ordered Ga0.25Al0.75As0.75Sb0.25 (space group Cm, no. 8) / GLLB-SC / conduction-band effective mass 0.30 m0
C5Ge9Si2 (space group Pm, no. 6) / DFT (r2SCAN) (remark: doubtful: it includes the strain energy of another functional's geometry) / formation enthalpy 0.67 eV/atom
ordered ZnS0.5Se0.5 (space group P63mc, no. 186) / LAK (remark: doubtful: it includes the strain energy of another functional's geometry) / formation enthalpy -0.98 eV/atom
Al4Sb3P (space group P-43m), -3% biaxial strain in the (001) plane, other dimensions held / DFT (PBEsol) / mean nearest-neighbour distance 2.465 Å / minimum distance from Al to its nearest neighbors 2.386 Å / longest Al–X distance (X = first-shell neighbor) 2.599 Å
CaGaGeH (space group P3m1, no. 156) / HSE06@PBE / computed band gap E_g 0.98 eV
AsClCrCu (space group R3m, no. 160) / PET-OMat-S (machine-learned potential) / atomic volume 19.2 Å^3/atom
cubic diamond (carbon), +1% biaxial strain in the (111) plane / DFT (PBEsol) / lowest Γ-point phonon frequency excluding acoustic modes (imaginary reported as negative) 1272 cm-1 / ⟨ε_∞⟩ 5.906 / zero-frequency electronic refractive index (directional average) 2.430 / birefringence (n_e − n_o) -0.027; vs measured: unstrained C (diamond, Fd-3m): electronic permittivity = 5.67 (square of refractive index, optical refractive index), refractive index = 2.42 (at 514.5 nm); unstrained C (graphite, P63/mmc): size of the birefringence = 0.5 (single crystal)
Li3AgH4 (space group R-3m) / DFT (PBEsol) / atomic volume 8.6 Å^3/atom
CaZnSeTe (space group R3m) / DFT (PBEsol) / conduction-band effective mass 0.13 m0
KO3Pb2Rb (space group R-3m, no. 166) / HSE06@PBE / computed band gap E_g 2.20 eV
BeCd2Te3 (space group P3m1) / LAK / atomic volume 32.7 Å^3/atom
ordered Mg0.5Zn0.5Sc2O4 (space group F-43m, no. 216) / DFT (PBEsol) / bulk modulus B 158 GPa